Computed values

Within HSE06, Be2 Te3 Zn1 in Cmc2<sub>1</sub>, no. 36 is found to have a formation energy of -0.5 eV per atom.
Li2CuTaSe4 in P-42m was studied in HSE06, where its calculated least direct gap equals 3.19 eV.
Within r²SCAN, Sc4AlP5 in I4/m is found to have a formation energy of -1.4 eV per atom.
Within r²SCAN, the (01-18) surface of Sb2TeSe2 in R3m is found to have a surface energy of 0.2 J/m².